Computed values

When Cs2KPtO2 (cesium potassium platinum oxide) (space group Pnnm, #58) is calculated with HSE06, the theoretical Eg^dir is 1.46 eV.
When BaSnSiS4 (space group P2_1/m, #11) is calculated with HSE06, the theoretical Eg^dir is 2.56 eV, the theoretical band gap including spin-orbit coupling is 2.43 eV and the theoretical spin-orbit-corrected direct band-gap energy is 2.53 eV.